Calculated properties

transition-state theory on HSE06-D3(BJ)//r2SCAN+rVV10 with a ωB97M-V cluster correction predicts that the etch step (*Ge)SiF3 + HF(g) → *GeH + SiF4(g) (HF breaking the last Si-Ge back bond) on Ge(111), with one H on each top Ge atom (1.25 nm² cell) (remark: r2SCAN+rVV10 missed its lab check on barriers) has a base-10 logarithm of the reaction rate in s⁻¹ per unoccupied site, starting from the gaseous reactant at 1 Torr and 25 °C of -20.5, a base-10 logarithm of the reaction rate in s⁻¹ per unoccupied site, starting from the gaseous reactant at 1 Torr and 250 °C of -10.7, a base-10 logarithm of the reaction rate in s⁻¹ per unoccupied site, starting from the gaseous reactant at 1 Torr and 600 °C of -5.3, a log10 of the rate constant in s⁻¹ for passage from the adsorbed state through the TS at 25 °C of -14.1 and a log10 of the rate constant in s⁻¹ for passage from the adsorbed state through the TS at 250 °C of -3.2.